Relaxed structures from a DFT study of these cases:
- H2O adsorbed on a full inhibitor layer of butanoic acid (bound by nPrCOOH → C4H7O2* + ½ H2; 6.1 per nm²) on bare Cu(111)
- the reaction C4H7O2* + H2O → nPrCOOH + OH* at a full inhibitor layer of butanoic acid (bound by nPrCOOH → C4H7O2* + ½ H2; 6.1 per nm²) on bare Cu(111)

They can include metastable forms and reference structures, such as a clean host or a free molecule. Learned potentials proposed many of the starting structures, and made any amorphous part.

A slab (C36Cu108H65O19), relaxed in r2SCAN+rVV10 with the first 54 atoms held:
228
Lattice="13.0813 0 0 -6.5407 11.3288 0 0 0 30" pbc="T T F"
Cu 2.907 0 6
Cu 7.267 0 6
Cu 11.628 0 6
Cu 0.727 1.259 6
Cu 5.087 1.259 6
Cu 9.448 1.259 6
Cu -1.454 2.518 6
Cu 2.907 2.518 6
Cu 7.267 2.518 6
Cu 0.727 3.776 6
Cu 5.087 3.776 6
Cu 9.448 3.776 6
Cu -1.454 5.035 6
Cu 2.907 5.035 6
Cu 7.267 5.035 6
Cu -3.634 6.294 6
Cu 0.727 6.294 6
Cu 5.087 6.294 6
Cu -1.454 7.553 6
Cu 2.907 7.553 6
Cu 7.267 7.553 6
Cu -3.634 8.811 6
Cu 0.727 8.811 6
Cu 5.087 8.811 6
Cu -5.814 10.07 6
Cu -1.453 10.07 6
Cu 2.907 10.07 6
Cu 1.454 0 8.056
Cu 5.814 0 8.056
Cu 10.174 0 8.056
Cu -0.727 1.259 8.056
Cu 3.634 1.259 8.056
Cu 7.994 1.259 8.056
Cu 1.454 2.518 8.056
Cu 5.814 2.518 8.056
Cu 10.174 2.518 8.056
Cu -0.727 3.776 8.056
Cu 3.634 3.776 8.056
Cu 7.994 3.776 8.056
Cu -2.907 5.035 8.056
Cu 1.454 5.035 8.056
Cu 5.814 5.035 8.056
Cu -0.727 6.294 8.056
Cu 3.634 6.294 8.056
Cu 7.994 6.294 8.056
Cu -2.907 7.553 8.056
Cu 1.454 7.553 8.056
Cu 5.814 7.553 8.056
Cu -5.087 8.811 8.056
Cu -0.727 8.811 8.056
Cu 3.634 8.811 8.056
Cu -2.907 10.07 8.056
Cu 1.454 10.07 8.056
Cu 5.814 10.07 8.056
Cu 2.172 1.244 10.103
Cu 6.534 1.248 10.127
Cu 10.871 1.238 10.079
Cu 0.006 2.515 10.067
Cu 4.329 2.499 10.125
Cu 8.715 2.514 10.101
Cu -2.169 3.759 10.078
Cu 6.508 3.762 10.087
Cu -0.008 5.037 10.143
Cu 4.326 4.993 10.113
Cu 8.713 5.023 10.102
Cu -2.191 6.29 10.135
Cu 6.547 6.271 10.103
Cu 4.338 7.519 10.069
Cu 8.709 7.542 10.148
Cu -2.199 8.782 10.099
Cu 2.176 8.788 10.142
Cu 6.545 8.791 10.081
Cu -4.374 10.046 10.139
Cu 4.338 10.049 10.074
Cu 0.025 10.063 10.113
Cu -2.185 11.306 10.053
Cu 2.17 11.307 10.143
Cu 6.533 11.292 10.077
Cu 2.163 3.759 10.165
Cu 2.173 6.29 10.15
Cu -0.007 7.545 10.154
Cu 11.63 2.456 12.037
Cu 5.085 8.774 12.021
Cu -1.43 10.042 12.023
Cu 0.723 1.195 12.053
Cu 5.082 1.223 12.097
Cu 9.432 1.274 12.147
Cu 7.26 2.539 12.106
Cu 9.497 3.758 12.086
Cu -1.478 5.025 12.146
Cu 7.24 4.997 12.122
Cu 5.075 6.24 12.055
Cu -3.63 11.29 12.092
Cu 5.058 11.269 12.061
Cu 7.26 0.043 12.22
Cu 2.828 2.473 12.224
Cu 5.029 3.723 12.161
Cu 0.673 3.763 12.168
Cu 2.899 5.01 12.191
Cu 0.718 6.296 12.187
Cu 9.381 6.298 12.158
Cu -1.474 7.55 12.186
Cu 2.953 7.545 12.193
Cu 7.194 7.519 12.15
Cu -3.639 8.811 12.189
Cu 0.756 8.847 12.17
Cu 2.94 10.079 12.172
Cu 7.226 10.052 12.179
O -0.604 1.513 13.69
O 4.171 0.351 13.762
O 7.393 3.835 13.905
O 10.579 4.268 13.863
O 9.274 1.487 14.097
O 0.379 3.461 14.14
O 2.79 5.07 14.135
O 9.288 6.072 14.142
O 0.866 6.226 14.137
O 6.855 7.698 14.073
O 3.568 7.807 14.086
O 3.423 10.045 14.121
O 5.188 3.558 14.153
O -1.509 7.79 14.19
O -3.429 8.934 14.175
O 0.853 8.961 14.217
O 7.002 9.938 14.167
O 7.364 0.327 14.295
O 2.762 2.009 14.257
C -0.06 2.355 14.502
H 0.07 8.424 14.465
H 0.689 9.896 14.452
C 3.584 1.142 14.598
C 6.334 3.744 14.618
C 9.93 5.099 14.591
C 1.812 5.612 14.708
C 7.029 8.79 14.689
C 3.614 8.924 14.67
C 8.377 0.929 14.775
C -2.458 8.408 14.764
H 0.726 1.067 15.92
C 0.039 1.915 15.927
H 7.336 5.892 15.884
H 11.438 0.604 15.95
C 4.047 0.986 16.019
H 5.061 1.395 15.98
C 6.482 3.935 16.101
C 10 4.9 16.077
H 5.61 5.897 16.1
C 3.942 8.914 16.143
H 11.039 2.266 16.24
H -1.034 4.288 16.163
C 1.704 5.46 16.205
H -1.242 6.005 16.187
H 8.157 7.979 16.244
C 7.303 8.655 16.167
H -2.354 11.249 16.216
C 8.579 0.983 16.276
H 9.647 3.89 16.305
H 1.138 4.533 16.337
H 4.557 8.034 16.332
C -2.391 8.505 16.273
H -0.575 9.624 16.32
H 7.405 3.46 16.439
C 6.531 5.422 16.449
H 4.532 9.805 16.377
H -4.707 10.48 16.403
H 9.38 0.264 16.475
C 11.77 1.496 16.488
H 9.018 1.956 16.504
H 0.494 2.706 16.524
H 3.621 4.579 16.528
H 5.632 3.47 16.606
C -1.654 5.076 16.587
H 9.325 5.609 16.562
H 1.064 6.255 16.596
H -0.34 7.91 16.554
H 6.471 8.114 16.617
H -3.067 9.294 16.597
H -2.788 7.567 16.677
H 2.985 2.674 16.786
H 2.124 7.978 16.805
C -0.992 8.746 16.82
H 6.677 10.592 16.77
H 3.572 6.287 16.869
H 2.079 9.716 16.889
C -5.529 9.953 16.896
H 6.619 1.452 16.991
C 3.004 5.361 16.978
H 0.419 11.076 16.967
C 3.243 1.666 17.112
C 2.723 8.853 17.061
C 7.399 0.72 17.188
H 2.298 1.139 17.254
C 6.709 5.605 17.95
C 11.802 1.276 17.994
C -1.6 5.064 18.105
H 6.731 6.658 18.236
H 12.454 0.447 18.275
H 7.644 5.15 18.291
C -0.987 8.963 18.324
H 10.805 1.061 18.385
C 3.994 1.695 18.438
H 4.896 2.31 18.381
C 2.73 5.085 18.45
C -5.241 9.743 18.376
H -0.907 2.166 18.509
H -2.02 4.137 18.506
H 5.894 5.127 18.5
H -0.575 5.156 18.473
H -2.183 5.889 18.525
C 3.166 8.794 18.517
H -4.395 9.065 18.524
H 2.16 4.159 18.572
H -1.619 9.812 18.6
H 4.305 0.689 18.734
C 7.794 0.8 18.655
H 3.788 7.913 18.698
H 0.02 9.168 18.691
H 3.761 9.675 18.778
H 8.556 0.058 18.903
H 8.202 1.787 18.896
H 2.138 5.891 18.893
H -1.365 8.085 18.853
H 6.977 9.303 18.883
H -5.005 10.683 18.881
H 3.648 4.989 19.032
H 3.371 2.097 19.239
H 2.318 8.748 19.202
H 6.936 0.629 19.308

A slab (C36Cu108H65O19), relaxed in r2SCAN+rVV10 with the first 54 atoms held:
228
Lattice="13.0813 0 0 -6.5407 11.3288 0 0 0 30" pbc="T T F"
Cu 2.907 0 6
Cu 7.267 0 6
Cu 11.628 0 6
Cu 0.727 1.259 6
Cu 5.087 1.259 6
Cu 9.448 1.259 6
Cu -1.454 2.518 6
Cu 2.907 2.518 6
Cu 7.267 2.518 6
Cu 0.727 3.776 6
Cu 5.087 3.776 6
Cu 9.448 3.776 6
Cu -1.454 5.035 6
Cu 2.907 5.035 6
Cu 7.267 5.035 6
Cu -3.634 6.294 6
Cu 0.727 6.294 6
Cu 5.087 6.294 6
Cu -1.454 7.553 6
Cu 2.907 7.553 6
Cu 7.267 7.553 6
Cu -3.634 8.811 6
Cu 0.727 8.811 6
Cu 5.087 8.811 6
Cu -5.814 10.07 6
Cu -1.453 10.07 6
Cu 2.907 10.07 6
Cu 1.454 0 8.056
Cu 5.814 0 8.056
Cu 10.174 0 8.056
Cu -0.727 1.259 8.056
Cu 3.634 1.259 8.056
Cu 7.994 1.259 8.056
Cu 1.454 2.518 8.056
Cu 5.814 2.518 8.056
Cu 10.174 2.518 8.056
Cu -0.727 3.776 8.056
Cu 3.634 3.776 8.056
Cu 7.994 3.776 8.056
Cu -2.907 5.035 8.056
Cu 1.454 5.035 8.056
Cu 5.814 5.035 8.056
Cu -0.727 6.294 8.056
Cu 3.634 6.294 8.056
Cu 7.994 6.294 8.056
Cu -2.907 7.553 8.056
Cu 1.454 7.553 8.056
Cu 5.814 7.553 8.056
Cu -5.087 8.811 8.056
Cu -0.727 8.811 8.056
Cu 3.634 8.811 8.056
Cu -2.907 10.07 8.056
Cu 1.454 10.07 8.056
Cu 5.814 10.07 8.056
Cu 2.173 1.248 10.105
Cu 6.524 1.23 10.107
Cu 10.864 1.234 10.082
Cu 0.002 2.513 10.067
Cu 4.338 2.504 10.132
Cu 8.722 2.521 10.09
Cu 6.518 3.773 10.094
Cu 10.904 3.754 10.081
Cu -0.003 5.029 10.141
Cu 8.71 5.031 10.119
Cu -2.187 6.282 10.104
Cu 2.175 6.289 10.149
Cu 6.537 6.271 10.148
Cu 0.004 7.528 10.094
Cu 4.348 7.494 10.108
Cu 8.708 7.542 10.137
Cu -2.206 8.792 10.075
Cu 2.198 8.792 10.109
Cu 6.551 8.789 10.085
Cu -4.384 10.061 10.135
Cu 0.011 10.071 10.102
Cu 4.337 10.05 10.071
Cu -2.186 11.292 10.078
Cu 2.159 11.313 10.147
Cu 6.529 11.293 10.085
Cu 2.167 3.757 10.15
Cu 4.343 4.997 10.155
Cu 7.262 2.483 12.043
Cu 11.616 2.45 12.039
Cu 5.087 8.788 12.009
Cu 0.72 1.207 12.057
Cu 5.097 1.195 12.101
Cu 9.474 3.753 12.117
Cu -1.48 5.007 12.125
Cu -3.641 6.333 12.146
Cu -1.452 7.526 12.082
Cu -3.654 8.842 12.148
Cu 0.777 8.814 12.066
Cu -1.413 10.01 12.064
Cu -3.638 11.313 12.107
Cu 5.039 11.27 12.063
Cu 9.413 1.276 12.152
Cu 2.841 2.496 12.214
Cu 5.09 3.685 12.188
Cu 0.664 3.757 12.163
Cu 2.862 5.015 12.159
Cu 7.291 4.972 12.158
Cu 5.084 6.244 12.167
Cu 0.694 6.309 12.2
Cu 7.227 7.547 12.162
Cu 2.912 7.587 12.21
Cu 2.911 10.08 12.175
Cu 7.212 10.075 12.206
Cu 0.713 11.314 12.269
O -0.626 1.521 13.696
O 4.134 0.421 13.768
O -1.162 8.726 13.772
O 10.594 4.267 13.869
O 9.095 1.61 14.066
O 0.353 3.471 14.143
O 7.437 4.473 14.08
O 2.642 5.066 14.115
O -3.39 6.295 14.122
O 7.15 7.739 14.093
O -3.339 9.055 14.123
O 3.386 10.188 14.141
O 5.439 3.458 14.166
O 5.012 6.116 14.22
O 0.743 6.249 14.191
O 3.198 7.967 14.244
O 7.08 9.979 14.213
O 7.307 0.268 14.3
O 2.805 2.144 14.256
H 4.348 5.411 14.366
H 4.459 6.911 14.4
C -0.081 2.363 14.506
C -2.184 8.842 14.54
C 3.605 1.256 14.598
C -2.974 5.211 14.585
C 6.461 3.978 14.705
C 1.695 5.634 14.736
C 7.239 8.831 14.717
C 3.509 9.096 14.742
C 8.255 0.958 14.758
H 11.386 0.676 15.929
H 0.704 1.062 15.911
H 5.075 1.648 15.941
C 0.032 1.922 15.929
C 4.11 1.136 16.007
H -0.003 7.836 15.97
C -1.963 8.681 16.015
H -0.02 9.566 16.043
C 10.084 5.011 16.073
H 7.428 5.956 16.126
C 4.085 9.084 16.136
H 4.359 0.092 16.199
C 6.54 4.018 16.215
H -0.982 4.303 16.203
C 1.713 5.512 16.24
H 8.424 8.015 16.23
H 4.77 8.234 16.201
C 7.567 8.692 16.187
C 8.517 1.015 16.252
H 11.053 2.33 16.335
H 9.634 4.033 16.272
H -2.453 7.739 16.287
H 4.667 9.995 16.29
H 9.336 0.305 16.406
H 3.65 4.615 16.407
H -1.13 6.019 16.403
C -0.51 8.677 16.448
H -4.426 10.51 16.37
C 11.765 1.52 16.509
H 8.958 1.992 16.464
H 0.508 2.705 16.52
H 7.413 3.424 16.502
H 1.167 4.588 16.457
H 9.449 5.776 16.519
H -2.534 9.458 16.531
H 5.655 3.544 16.643
H 3.652 6.344 16.638
C -1.597 5.069 16.672
H 5.778 5.973 16.666
H 1.127 6.322 16.677
H 6.748 8.157 16.675
C 6.72 5.43 16.766
H -6.104 10.63 16.824
H 2.982 2.749 16.852
C 3.094 5.434 16.869
C -5.225 9.989 16.904
H 2.425 8.045 17.016
H 0.414 11.077 17.015
H 6.587 1.446 17.077
C 3.272 1.733 17.123
C 7.389 0.725 17.222
H 2.343 1.17 17.227
C 3.024 8.934 17.223
H 2.332 9.777 17.182
C 11.834 1.204 17.996
C -0.407 8.616 17.965
H 12.463 0.335 18.203
C -1.631 4.902 18.183
C 7.169 5.42 18.219
H 8.131 4.911 18.332
H 0.627 8.605 18.312
H 10.841 1 18.404
H 4.895 2.359 18.439
C 3.007 5.246 18.376
H -0.896 7.719 18.355
H -0.898 9.48 18.426
C -4.862 9.777 18.366
C 4.013 1.712 18.455
H -2.104 3.957 18.461
H -3.981 9.136 18.467
H -0.827 2.045 18.555
H 2.466 4.328 18.623
H -0.625 4.914 18.611
H 7.284 6.436 18.608
C 3.663 8.839 18.601
H 4.355 0.701 18.694
C 7.86 0.8 18.669
H -2.204 5.704 18.654
H 4.33 7.974 18.66
H 3.996 5.185 18.834
H 2.472 6.078 18.844
H 4.257 9.731 18.817
H 8.64 0.062 18.875
H 8.274 1.788 18.896
H 6.449 4.9 18.856
H 7.4 9.292 18.905
H -4.647 10.722 18.872
H 3.373 2.048 19.273
H 7.038 0.617 19.364
H 2.914 8.737 19.388

A slab (C32Cu108H57O17), relaxed in r2SCAN+rVV10 with the first 54 atoms held:
214
Lattice="13.0813 0 0 -6.5407 11.3288 0 0 0 30" pbc="T T F"
Cu 2.907 0 6
Cu 7.267 0 6
Cu 11.628 0 6
Cu 0.727 1.259 6
Cu 5.087 1.259 6
Cu 9.448 1.259 6
Cu -1.454 2.518 6
Cu 2.907 2.518 6
Cu 7.267 2.518 6
Cu 0.727 3.776 6
Cu 5.087 3.776 6
Cu 9.448 3.776 6
Cu -1.454 5.035 6
Cu 2.907 5.035 6
Cu 7.267 5.035 6
Cu -3.634 6.294 6
Cu 0.727 6.294 6
Cu 5.087 6.294 6
Cu -1.454 7.553 6
Cu 2.907 7.553 6
Cu 7.267 7.553 6
Cu -3.634 8.811 6
Cu 0.727 8.811 6
Cu 5.087 8.811 6
Cu -5.814 10.07 6
Cu -1.453 10.07 6
Cu 2.907 10.07 6
Cu 1.454 0 8.056
Cu 5.814 0 8.056
Cu 10.174 0 8.056
Cu -0.727 1.259 8.056
Cu 3.634 1.259 8.056
Cu 7.994 1.259 8.056
Cu 1.454 2.518 8.056
Cu 5.814 2.518 8.056
Cu 10.174 2.518 8.056
Cu -0.727 3.776 8.056
Cu 3.634 3.776 8.056
Cu 7.994 3.776 8.056
Cu -2.907 5.035 8.056
Cu 1.454 5.035 8.056
Cu 5.814 5.035 8.056
Cu -0.727 6.294 8.056
Cu 3.634 6.294 8.056
Cu 7.994 6.294 8.056
Cu -2.907 7.553 8.056
Cu 1.454 7.553 8.056
Cu 5.814 7.553 8.056
Cu -5.087 8.811 8.056
Cu -0.727 8.811 8.056
Cu 3.634 8.811 8.056
Cu -2.907 10.07 8.056
Cu 1.454 10.07 8.056
Cu 5.814 10.07 8.056
Cu 2.165 1.243 10.124
Cu 6.501 1.229 10.108
Cu 10.871 1.239 10.083
Cu 0.002 2.51 10.085
Cu 4.332 2.509 10.15
Cu 8.704 2.489 10.062
Cu -2.165 3.763 10.096
Cu 2.159 3.765 10.146
Cu 6.515 3.772 10.095
Cu -0.001 5.038 10.123
Cu 4.346 4.99 10.113
Cu 8.701 5.026 10.087
Cu -2.192 6.28 10.077
Cu 2.183 6.29 10.114
Cu 6.56 6.284 10.113
Cu -0.009 7.537 10.093
Cu 4.362 7.518 10.072
Cu 8.711 7.56 10.15
Cu -2.192 8.785 10.113
Cu 2.184 8.796 10.1
Cu 6.536 8.794 10.122
Cu 4.335 10.035 10.094
Cu -0.001 10.08 10.107
Cu -2.194 11.289 10.102
Cu 2.162 11.31 10.148
Cu 6.539 11.301 10.1
Cu -4.376 10.054 10.162
Cu 7.244 2.491 12.035
Cu 9.43 3.742 12.045
Cu 5.025 11.269 12.047
Cu 0.682 1.229 12.11
Cu 5.053 1.214 12.134
Cu 11.593 2.478 12.079
Cu -1.523 4.964 12.143
Cu 2.932 5.03 12.141
Cu 5.114 6.235 12.051
Cu 0.78 6.335 12.148
Cu 9.421 6.263 12.107
Cu -1.446 7.502 12.113
Cu 2.951 7.562 12.132
Cu 0.756 8.812 12.066
Cu 5.084 8.766 12.097
Cu -1.412 9.997 12.109
Cu -3.656 11.306 12.145
Cu 7.233 0.024 12.225
Cu 9.429 1.283 12.159
Cu 2.813 2.528 12.193
Cu 5.096 3.725 12.225
Cu 0.665 3.808 12.154
Cu 7.289 4.988 12.152
Cu 7.25 7.517 12.203
Cu -3.628 8.796 12.211
Cu 2.863 10.082 12.189
Cu 7.212 10.062 12.206
O -1.769 6.235 13.602
O 3.961 0.525 13.826
O -0.52 1.663 13.787
O 3.996 7.995 13.891
O -1.079 9.317 13.962
O 9.223 1.544 14.094
O 0.25 3.728 14.137
O 7.419 4.67 14.081
O 2.891 5.227 14.072
O 1.003 6.437 14.125
O 7.252 0.466 14.184
O 2.667 2.299 14.222
O 5.428 3.641 14.203
H -0.977 6.194 14.165
O 7.158 7.678 14.158
O -3.263 8.878 14.174
O 7.098 9.925 14.183
O 2.976 9.956 14.207
C 3.452 1.412 14.609
C -0.14 2.619 14.559
C -2.104 9.018 14.645
C 3.653 8.989 14.621
C 8.267 0.989 14.716
C 6.467 4.14 14.72
C 1.945 5.786 14.677
C 7.239 8.797 14.738
H 11.236 1.009 15.912
H 4.851 2.02 15.945
C 3.964 1.382 16.017
C -0.181 2.337 16.028
H 0.197 8.49 16
C 4.148 9.004 16.043
C -1.915 8.847 16.134
H 4.332 0.378 16.222
C 8.42 0.949 16.219
H 0.547 1.54 16.194
C 6.624 4.106 16.224
C 1.915 5.641 16.173
H 7.968 5.764 16.223
H -0.763 7.042 16.195
H 4.823 8.159 16.167
C 7.534 8.76 16.221
H 4.732 9.925 16.165
H 10.796 2.654 16.285
H 8.352 8.049 16.345
H -4.357 10.526 16.317
H 9.275 0.29 16.394
H 3.757 4.589 16.375
H 1.307 4.749 16.357
H 8.761 1.935 16.547
C 11.532 1.876 16.506
H 7.372 3.341 16.451
H 3.924 6.309 16.533
C -0.664 8.077 16.532
H 0.15 3.216 16.581
H 6.316 6.189 16.584
H 1.361 6.474 16.602
H -2.804 8.376 16.551
H -1.858 9.855 16.561
H 5.685 3.794 16.684
H 6.683 8.309 16.735
H -6.049 10.787 16.667
H 0.374 10.827 16.682
H 6.379 1.15 16.808
C 7.089 5.442 16.785
C 3.283 5.469 16.812
C -5.216 10.1 16.843
H 2.692 2.873 16.893
H 2.332 9.748 16.942
C 7.22 0.493 17.02
H 2.5 8.017 17
C 3.071 1.88 17.138
C 3.054 8.948 17.106
H 2.201 1.23 17.233
C 11.541 1.556 17.993
C -0.452 8.119 18.04
H 12.253 0.756 18.219
H 10.556 1.235 18.34
C 3.181 5.36 18.325
C 7.391 5.375 18.274
H 0.417 7.531 18.346
C -4.937 9.974 18.334
H 4.689 2.561 18.426
H -0.295 9.145 18.384
C 7.506 0.507 18.516
C 3.826 1.889 18.461
H 8.204 4.673 18.477
C 3.653 9.036 18.503
H -4.085 9.313 18.521
H -1.25 2.429 18.583
H 2.546 4.519 18.617
H -1.321 7.721 18.571
H 4.176 9.986 18.647
H 4.201 0.889 18.697
H 7.69 6.351 18.663
H 4.377 8.232 18.667
H 6.521 5.042 18.846
H 4.159 5.214 18.788
H 2.742 6.264 18.757
H -4.713 10.939 18.792
H 1.798 11.175 18.772
H 7.772 1.514 18.85
H 7.282 9.551 18.857
H 6.638 0.188 19.096
H 3.189 2.209 19.288
H 2.885 8.953 19.274

A slab (C32Cu108H57O17), relaxed in r2SCAN+rVV10 with the first 54 atoms held:
214
Lattice="13.0813 0 0 -6.5407 11.3288 0 0 0 30" pbc="T T F"
Cu 2.907 0 6
Cu 7.267 0 6
Cu 11.628 0 6
Cu 0.727 1.259 6
Cu 5.087 1.259 6
Cu 9.448 1.259 6
Cu -1.454 2.518 6
Cu 2.907 2.518 6
Cu 7.267 2.518 6
Cu 0.727 3.776 6
Cu 5.087 3.776 6
Cu 9.448 3.776 6
Cu -1.454 5.035 6
Cu 2.907 5.035 6
Cu 7.267 5.035 6
Cu -3.634 6.294 6
Cu 0.727 6.294 6
Cu 5.087 6.294 6
Cu -1.454 7.552 6
Cu 2.907 7.552 6
Cu 7.267 7.552 6
Cu -3.634 8.811 6
Cu 0.727 8.811 6
Cu 5.087 8.811 6
Cu -5.814 10.07 6
Cu -1.454 10.07 6
Cu 2.907 10.07 6
Cu 1.454 0 8.056
Cu 5.814 0 8.056
Cu 10.174 0 8.056
Cu -0.727 1.259 8.056
Cu 3.634 1.259 8.056
Cu 7.994 1.259 8.056
Cu 1.454 2.518 8.056
Cu 5.814 2.518 8.056
Cu 10.174 2.518 8.056
Cu -0.727 3.776 8.056
Cu 3.634 3.776 8.056
Cu 7.994 3.776 8.056
Cu -2.907 5.035 8.056
Cu 1.454 5.035 8.056
Cu 5.814 5.035 8.056
Cu -0.727 6.294 8.056
Cu 3.634 6.294 8.056
Cu 7.994 6.294 8.056
Cu -2.907 7.552 8.056
Cu 1.454 7.552 8.056
Cu 5.814 7.552 8.056
Cu -5.087 8.811 8.056
Cu -0.727 8.811 8.056
Cu 3.634 8.811 8.056
Cu -2.907 10.07 8.056
Cu 1.454 10.07 8.056
Cu 5.814 10.07 8.056
Cu 2.162 1.247 10.123
Cu 6.509 1.227 10.099
Cu 10.876 1.238 10.075
Cu 0.008 2.513 10.082
Cu 4.336 2.509 10.148
Cu 8.719 2.512 10.089
Cu -2.177 3.769 10.092
Cu 6.507 3.771 10.09
Cu -0.001 5.031 10.144
Cu 4.331 4.988 10.131
Cu 8.703 5.021 10.093
Cu -2.184 6.284 10.098
Cu 2.188 6.283 10.128
Cu 6.556 6.279 10.115
Cu 0.006 7.534 10.079
Cu 4.36 7.518 10.069
Cu 8.707 7.547 10.148
Cu -2.21 8.8 10.072
Cu 2.191 8.793 10.102
Cu 6.535 8.793 10.121
Cu 4.338 10.041 10.098
Cu 0.007 10.074 10.097
Cu -2.197 11.3 10.087
Cu 2.166 11.309 10.142
Cu 6.541 11.3 10.105
Cu 2.161 3.766 10.165
Cu -4.383 10.058 10.154
Cu 7.23 2.486 12.03
Cu 11.613 2.471 12.036
Cu 0.697 1.223 12.118
Cu 5.059 1.212 12.129
Cu 9.438 1.269 12.14
Cu 9.432 3.718 12.106
Cu 7.25 4.976 12.129
Cu 5.09 6.233 12.053
Cu 9.417 6.324 12.125
Cu -1.44 7.545 12.058
Cu 2.937 7.551 12.135
Cu 0.779 8.825 12.065
Cu 5.078 8.766 12.089
Cu -1.429 10.035 12.058
Cu -3.646 11.297 12.135
Cu 5.033 11.27 12.059
Cu 7.241 0.018 12.22
Cu 2.83 2.508 12.19
Cu 5.073 3.718 12.242
Cu 0.677 3.777 12.195
Cu -1.411 5.044 12.159
Cu 2.906 5.029 12.206
Cu 0.738 6.335 12.155
Cu 7.225 7.505 12.198
Cu -3.642 8.797 12.181
Cu 7.217 10.048 12.216
Cu 2.876 10.082 12.204
O 10.114 5.028 13.451
O -1.066 8.825 13.741
O -0.472 1.513 13.8
O 4.002 0.439 13.862
O 3.998 7.967 13.869
O 9.258 1.565 14.075
O 7.408 4.614 14.067
O 0.873 6.469 14.11
O 7.3 0.462 14.184
O 2.7 2.227 14.185
O 0.167 3.624 14.167
O 5.368 3.702 14.238
O 2.74 5.218 14.154
O 7.186 7.609 14.169
O -3.251 8.774 14.179
O 3.017 9.942 14.238
O 7.142 9.855 14.196
H 9.683 4.976 14.313
C 3.458 1.333 14.61
C -0.284 2.526 14.565
C -2.06 8.791 14.554
C 3.695 8.963 14.619
C 8.29 1.04 14.704
C 6.411 4.21 14.731
C 1.787 5.824 14.705
C 7.278 8.728 14.749
H 10.418 3.149 15.784
H -1.011 6.665 15.784
C -0.678 2.379 16.009
C -1.741 8.671 16.015
C 4.266 8.954 16.011
H 4.989 9.778 16.042
C 3.856 1.318 16.057
H 4.762 1.936 16.067
H 7.898 5.967 16.117
H 4.819 8.024 16.139
C 8.37 1.159 16.209
H 12.088 1.348 16.183
H -1.461 4.373 16.167
C 6.476 4.393 16.233
C 1.692 5.769 16.211
H -2.716 6.754 16.199
C 7.596 8.688 16.23
H -0.759 9.109 16.199
H 4.164 0.306 16.33
H -4.579 8.084 16.323
H -4.474 10.552 16.337
H 8.357 2.229 16.449
C -1.786 3.356 16.404
H 1.002 4.943 16.431
C -1.734 7.189 16.416
H 9.373 0.82 16.489
H 8.608 4.422 16.523
H 3.469 4.634 16.548
H 5.601 4.994 16.501
H 0.211 2.575 16.616
H 3.705 6.354 16.648
H 1.194 6.679 16.556
H -2.493 9.212 16.595
H 6.32 0.795 16.686
H 2.519 2.863 16.688
H 6.32 3.42 16.714
C 7.747 5.069 16.72
H 6.812 8.121 16.742
H 0.769 10.698 16.71
H 6.916 10.664 16.733
C 3.015 5.553 16.924
C -5.277 10.042 16.876
C 7.298 0.426 16.99
C 2.855 1.888 17.046
H 2.722 10.078 16.976
H 1.97 1.249 17.08
H 2.499 8.347 17.083
C 3.251 9.14 17.131
C 10.955 3.229 17.882
C -1.397 7.014 17.889
H 10.615 2.218 18.123
H -0.431 7.469 18.127
H 10.165 3.922 18.177
C 7.686 5.421 18.199
H -1.345 5.959 18.164
C 3.472 1.997 18.434
H 4.309 2.702 18.434
C 2.839 5.506 18.434
H 6.838 6.081 18.408
C -4.948 9.92 18.357
C 7.482 0.588 18.492
H -1.251 3.437 18.504
H 8.592 5.936 18.526
H -2.149 7.49 18.525
C 3.933 9.134 18.492
H -4.03 9.346 18.512
H 4.655 9.952 18.568
H 2.156 4.703 18.723
H 4.476 8.198 18.654
H 8.455 0.209 18.816
H 3.859 1.03 18.766
H 7.432 1.643 18.781
H 7.567 4.528 18.82
H 2.42 6.443 18.811
H -4.81 10.898 18.823
H 3.788 5.336 18.948
H 7.334 9.404 18.894
H 6.712 0.055 19.053
H 2.75 2.339 19.177
H 3.212 9.244 19.304
